DFT results

Crystal & Space group & System & Functional & Remark & Substitutional energy [eV] \\
\hline
tetragonal Sc2TiRh5B2 & P4/mbm & Hf-on-Sc substitution, site fraction 1/8 & r2SCAN+SOC & doubtful: it includes the strain energy of another functional's geometry & 0.31 \\
cubic ZrRhNiIn & F-43m & Ag-on-In substitution, site fraction 1/8 & MACE-MPA-0 (machine-learned potential) & - & 0.84 \\
tetragonal La5Zn3 & P4/mmm & Ga-on-Zn substitution (site 1 of 2), site fraction 1/12 & BEEF-vdW & doubtful: it includes the strain energy of another functional's geometry & -0.38 \\
monoclinic InGaSSe & C2/m & Pb-on-Ga substitution, site fraction 1/6 & PET-OMat-S (machine-learned potential) & doubtful: it includes the strain energy of another functional's geometry & 0.89 \\
In & I4/mmm & Hg substituting for In, 1 in 32 & PET-MAD-S 1.6 (machine-learned potential) & - & 0.06 \\
monoclinic Ba2ScP2 & C2/c & Se-on-P substitution, site fraction 1/12 & r2SCAN+SOC & doubtful: it includes the strain energy of another functional's geometry & -0.54 \\
tetragonal tin(II) sulfide & P4/m & Sb-on-S substitution (site 1 of 2), site fraction 1/16 & rVV10 & - & 1.78 \\
orthorhombic BaSr3O4 & Cmmm & Y-on-Ba substitution, site fraction 1/4 & optB88-vdW & doubtful: it includes the strain energy of another functional's geometry & -0.85 \\
orthorhombic indium orthovanadate & - & Sc-on-vanadium substitution, site fraction 1/6 & r2SCAN+rVV10 & doubtful: it includes the strain energy of another functional's geometry & 3.30 \\
WMoC2 & Imm2 & S substituting for C (next to 4 Mo and 2 W), 1 in 16 & hybrid DFT (HSE06) & - & 0.33 \\
trigonal Nb3WCr8 & P3m1 & vanadium-on-Nb substitution (next to 12 Cr, 3 Nb and 1 W), site fraction 1/9 & DFT (r2SCAN) & - & 0.32 \\
monoclinic La6AuGa & C2/m & Ge-on-Ga substitution, site fraction 1/4 & PET-MAD-S 1.6 (machine-learned potential) & doubtful: it relaxed to a cell whose proportions differ from the given one's by over 8% & -0.48 \\
rhombohedral KNa2BiBr6 & R3 & Li-on-Na substitution (site 2 of 2), site fraction 1/6 & r2SCAN+D4 & - & 0.23 \\
monoclinic YSc4In3N8 & C2/m & C-on-N substitution (next to 2 In, 2 Sc and 2 Y), site fraction 1/16 & DFT (r2SCAN) & - & 3.81 \\
rhombohedral Ni2AuSn4 & R-3m & In-on-Au substitution, site fraction 1/4 & DFT (r2SCAN) & doubtful & 0.54 \\
MgScSe2 & P-3m1 & Cl substituting for Se (next to 3 Mg and 3 Sc), 1 in 18 & SevenNet-0 (machine-learned potential) & - & 0.51 \\
HfTa4VC4 & P2/m & S substituting for C (next to 2 Hf, 3 Ta and 1 V), 1 in 16 & SCAN+rVV10 & doubtful: it includes the strain energy of another functional's geometry & 1.24 \\
orthorhombic Mg2LaTaN4 & Pmn21 & P-on-N substitution (site 1 of 3), site fraction 1/16 & LAK & doubtful: it includes the strain energy of another functional's geometry & 1.17 \\
chalcopyrite zinc germanium diarsenide & - & Nb-on-Ge substitution, site fraction 1/10 & hybrid DFT (HSE06) & - & 0.83 \\
CuBS2 & I-42d & Pt substituting for B, 1 in 8 & MACE-MPA-0 (machine-learned potential) & - & 1.17 \\
cubic Ba2ScBiO6 & Fm-3m & Sn-on-Bi substitution, site fraction 1/4 & hybrid DFT (HSE06) & doubtful: it includes the strain energy of another functional's geometry & -0.35 \\
tetragonal CaIrAl4Si2 & P4/mmm & Ni-on-Si substitution, site fraction 1/8 & DFT-PBEsol & - & -0.58 \\
trigonal Zr5Te6 & P-3m1 & Sc-on-Zr substitution (site 4 of 4), site fraction 1/15 & PET-MAD-S 1.6 (machine-learned potential) & - & -0.65 \\
In3Al2P5 & C2/m & Si substituting for Al, 1 in 6 & DFT (r2SCAN) & doubtful: the cells may differ in a second way, such as a distortion that only some of them made, so their differences needn't come from the stated change & 0.52 \\
orthorhombic BaAu2GeTe4 & I222 & Sn-on-Ge substitution, site fraction 1/4 & r2SCAN+D3(BJ) & - & -0.31 \\
rock salt barium monoxide & - & Cs-on-Ba substitution, site fraction 1/27 & hybrid DFT (HSE06) & - & 4.50 \\
Cd5Hg2Te7 & Cm & As substituting for Te (site 3 of 7), 1 in 21 & r2SCAN+D3(BJ) & doubtful: it includes the strain energy of another functional's geometry & 1.38 \\
orthorhombic copper germanium sulphide & Imm2 & Sn-on-Ge substitution, site fraction 1/5 & DFT-PBEsol & - & 0.03 \\
tetragonal MgAu6Ge & P4/mmm & Sn-on-Ge substitution, site fraction 1/4 & PET-OMAD-S (machine-learned potential) & - & -0.44 \\
RuZnSn4 & I4/mcm & Ag substituting for Ru, 1 in 4 & DFT (r2SCAN) & - & 2.45 \\
tetragonal Ru2Al3 & I4/mmm & Co-on-Ru substitution, site fraction 1/10 & rVV10 & doubtful: it includes the strain energy of another functional's geometry & 0.42 \\
chalcostibite copper antimony disulphide & - & Ge-on-S substitution (3-fold site), site fraction 1/16 & hybrid DFT (HSE06) & doubtful & 2.53 \\